Os (P63/mmc), Cd migration by the vacancy mechanism, on Os's site, paired with a vacancy of Os
functional: PBEsol on r²SCAN geometries
remark: the same calculation in r2SCAN missed its lab check on differences between solutes
activation energy of diffusion with equilibrium vacancies: 6.07 eV
activation energy of diffusion at a fixed vacancy concentration: 2.59 eV